{"compound": "MgCu2SiTe4", "space_group": "I-42m, No. 121", "method": "HSE06 with spin-orbit coupling", "calculated energy band gap [eV]": 1.35}
{"compound": "Zr4Ca3NaN8", "space_group": "R-3m, No. 166", "method": "r2SCAN", "remark": "the magnetic order is undecided", "largest atom-resolved magnetic moment [μB]": 0.12, "saturation magnetisation μ_0M_s [T]": 0.04, "absolute DOS spin polarization at E_F [%]": 49}
{"compound": "CoMn11P23N", "space_group": "P1, No. 1", "method": "r2SCAN", "D_calc [g/cm³]": 4.78, "formation energy ΔE_cp relative to the most competing phases [meV/atom]": 94, "cohesion energy [eV atom⁻¹]": 3.79, "total density of states (TDOS) at E_F [per eV per atom]": 0.12}
{"compound": "Al2Sc2C3", "space_group": "R-3m, No. 166", "method": "HSE06", "magnetic moment per atom [Bohr magnetons per atom]": 0.00}